First-principles data

Cd6SSe4Te (#156) by Stillinger-Weber (force field) → Voigt–Reuss–Hill shear modulus 29.27 GPa, Hill-averaged Young's modulus 73.89 GPa, elastic constant C11 90.82 GPa, elastic constant C12 32.80 GPa, elastic constant C13 29.95 GPa, elastic constant C33 99.00 GPa